Calculated properties

DFT (r2SCAN) run on Au8 Ca1 (I4/mmm) finished: reflectance at a wavelength of 450 nm = 44 %, reflectance at a wavelength of 550 nm = 69 %, reflectance at a wavelength of 633 nm = 77 %, reflectance at a wavelength of 650 nm = 77 %
DFT (r2SCAN) run on S1 Sc8 Si3 Te4 (R-3m) finished: density of states at the Fermi energy = 0.33 per eV per atom
r²SCAN+rVV10 run on Cu2AsTe4 (P-42m) finished: σ_abs/V for a small spherical nanoparticle in water at λ = 400–700 nm = 20 μm²/μm³, σ_abs/V for a small spherical nanoparticle in water at λ = 700–1350 nm = 11 μm²/μm³
DFT (r2SCAN) run on Mn1 Pd9 Zn2 (P4/mmm) finished: plasma energy = 4.01 eV, √⟨v_F²⟩ = 3.08 ×10⁵ m/s, resistivity–mean free path product (ρλ) = 11.4 ×10⁻¹⁶ Ω m², minimum plasma energy ħω_p = 3.37 eV, maximum plasma frequency = 4.30 eV, ρλ product along the best axis = 10.1 ×10⁻¹⁶ Ω m²
DFT (r2SCAN) run on C1 Ga1 Mo1 Nb1 (P-3m1) finished: average interband ε₂ between 800 and 2500 nm = 30
DFT (r2SCAN) run on Sb1 Ta1 V2 (P42/mmc) finished: ⟨q_Bader⟩(Ta) = 0.29 e, ⟨q_Bader⟩(V) = 0.48 e, ⟨q_Bader⟩(Sb) = -1.24 e
DFT (r2SCAN) run on C1 Fe1 Ge2 Mn1 Y2 (Cm) finished: EF-referenced center of mass of the occupied Ge 4s partial DOS = -9.15 eV, Ge 4p orbital occupancy per atom = 3.2, EF-referenced center of mass of the occupied Ge 4p partial DOS = -3.09 eV, C 2p orbital occupancy per atom = 3.4, EF-referenced center of mass of the occupied C 2p partial DOS = -3.50 eV
DFT (r2SCAN) run on Pd2 Pt2 Ru1 (R-3m) finished: volume = 14.8 Å³ per atom
DFT (r2SCAN) run on Mg3 Pd2 Sc3 (P-62m) finished: ρ × λ (worst axis) = 17.3 ×10⁻¹⁶ Ω m²
r²SCAN+rVV10 run on Y5ZrSb6 (C2/m) finished: ΔEf = -1.29 eV per atom
DFT (r2SCAN) run on Co4 Ga3 Ti1 (I4/mmm) finished: Ti 3d orbital occupancy per atom = 2.9, EF-referenced center of mass of the occupied Ti 3d partial DOS = -2.57 eV, Co 3d orbital occupancy per atom = 7.9, EF-referenced center of mass of the occupied Co 3d partial DOS = -2.15 eV, Ga 4s orbital occupancy per atom = 1.1, EF-referenced center of mass of the occupied Ga 4s partial DOS = -7.77 eV
DFT (r2SCAN) run on O6 Sb2 Ti1 Zn1 (Pm) finished: nearest-neighbour bond length d(Ti–O) = 1.79 angstrom, nearest-neighbour bond length d(Zn–O) = 1.91 angstrom, nearest-neighbour bond length d(Sb–O) = 1.96 angstrom
DFT (r2SCAN) run on Cr3 P1 (I-4) finished: elastic modulus c16 = 18.8 GPa
DFT (r2SCAN) run on Ca1 Mg9 Zn2 (I41/amd) finished: unsigned quadrupole coupling constant (QCC) of Zn = 7.76 MHz, position of the highest-frequency peak in the zinc NQR spectrum = 2.08 MHz
r²SCAN+rVV10 run on CsAgS (Cmcm) finished: nearest-neighbour bond length d(Ag–S) = 2.36 angstrom, nearest-neighbour bond length d(Cs–S) = 3.54 angstrom
DFT (r2SCAN) run on Ca2Sc4P3O2 (I4/mmm) finished: unscreened plasma energy of the conduction electrons = 2.72 eV, unscreened plasma energy (minimum over polarisation directions) = 0.89 eV, lowest volume plasmon energy Ep = 9.43 eV, αs (opaque sample) = 66 %, fraction of daylight transmitted by a 10-nm-thick film = 70 %, bandwidth of hyperbolic dispersion = 0.17 eV
DFT (r2SCAN) run on F15 La1 Zr3 (R3m) finished: average Bader volume of La = 16.4 Å³, average Bader volume of Zr = 9.7 Å³, average Bader volume of F = 14.8 Å³
DFT (r2SCAN) run on Ag3 Ga5 (Pmm2) finished: unscreened plasma energy of the conduction electrons = 7.88 eV, unscreened plasma energy (minimum over polarisation directions) = 6.71 eV, lowest volume plasmon energy Ep = 12.90 eV, quasi-static Q_LSPR (−ε1/ε2) at 633 nm = 1.9, αs (opaque sample) = 13 %, fraction of daylight transmitted by a 10-nm-thick film = 14 %
DFT (r2SCAN) run on Ag1 Au5 (Cmmm) finished: shear modulus = 22.0 GPa, E-modulus = 62.7 GPa, Poisson ratio = 0.43, crystal density = 17.3 g/cm3, modulus of hydrostatic compression = 145 GPa, elastic anisotropy index Aᵁ = 1.1
DFT (r2SCAN) run on Cu1 Ga2 Ni1 (Pnma) finished: Ga 4p orbital occupancy per atom = 2.3, EF-referenced center of mass of the occupied Ga 4p partial DOS = -4.30 eV
r²SCAN+rVV10 run on C5H16CrN2O4 (P-1) finished: me* = 20.00 m0
r²SCAN+rVV10 run on MnAuTe2 (R-3m) finished: average Bader volume of Mn = 12.7 Å³, average Bader volume of Au = 34.0 Å³, average Bader volume of Te = 33.3 Å³
r²SCAN+rVV10 run on C8H16CuN8Pt (P-1) finished: hole mass along an axis tilted 22° from [01−1] = 14 m0, hole mass along an axis tilted 7° from [1−1−1] = 31 m0
r²SCAN+U run on Cu1 Lu2 O14 S2 Te2 (P-1) finished: Cu spin moment magnitude (with SOC) = 0.73 μB
hybrid DFT (HSE06) run on Bi2 Cl6 F3 Rb3 (P-3m1) finished: calculated Eg^dir = 4.15 eV, calculated SOC-corrected band gap = 3.28 eV, calculated minimum vertical band gap in the presence of SOC = 3.34 eV
DFT (r2SCAN) run on B1 Be5 Ni6 (Cmmm) finished: average Bader volume of Ni = 14.1 Å³, average Bader volume of Be = 1.9 Å³, average Bader volume of B = 7.9 Å³
r²SCAN+rVV10 run on C21H14N2O3 (P21) finished: density-of-states mass of conduction electrons = 14 m0, 300 K effective density of conduction-band states NC = 1.2e+21 per cm³, energy separation to the next conduction band = 0.00 eV, hole effective mass = 26 m0, hole density-of-states effective mass = 13 m0, Nv at room temperature = 1.2e+21 per cm³
r²SCAN shifted to the HSE06 gap run on CsLaTa2O7 (P4/mmm) finished: lowest photon energy with direct absorption coefficient α_dir ≥ 1 μm⁻¹ = 4.92 eV, calculated absorption edge offset above Eg = 1.09 eV, lowest photon energy with direct absorption coefficient α_dir ≥ 10 μm⁻¹ = 5.76 eV, α_direct at λ = 589 nm = 0.00 per μm, ideal PCE at 0.5 μm absorber thickness (direct transitions only) = 0.0 %
DFT (r2SCAN) run on TiV4Ir5 (Pmma) finished: net magnetization = 0.07 μB/atom
r²SCAN shifted to the HSE06 gap run on BaAg6O4 (Pnna) finished: calculated absorption edge offset above Eg = 0.35 eV, lowest photon energy with direct absorption coefficient α_dir ≥ 10 μm⁻¹ = 2.88 eV, α_direct at λ = 589 nm = 0.00 per μm, ideal PCE at 0.5 μm absorber thickness (direct transitions only) = 12.3 %
r²SCAN+U+rVV10 run on Cl5 Mn1 Na1 Tl2 (Cmc21) finished: ⟨q_Bader⟩(Na) = 0.87 e, ⟨q_Bader⟩(Tl) = 0.74 e, ⟨q_Bader⟩(Mn) = 1.46 e, ⟨q_Bader⟩(Cl) = -0.76 e
r²SCAN+rVV10 run on Cd1 Cs2 H1 P1 (P21/m) finished: Vzz(Cd) = 29.3 ×10²¹ V/m², asymmetry parameter of the electric field gradient at Cd = 0.30, Vzz(P) = 3.41 ×10²¹ V/m², asymmetry parameter of the electric field gradient at P = 0.78, Vzz(H) = 0.43 ×10²¹ V/m², asymmetry parameter of the electric field gradient at H = 0.11